Computed values

Task: estimate the DFT-r2SCAN result for a Si dangling bond (backed by two Si and one Ge) with added F near the interface of nitrided SiO2 on Si0.75Ge0.25(110) strained to Si (at a depth of 1.0 Å in the Si0.75Ge0.25 from interface 2) (remark: one site in one model; shallow levels aren't counted; a lower structure may be missing).
Answer: lowest-energy charge state over the entire Si0.75Ge0.25 bandgap 0.00 e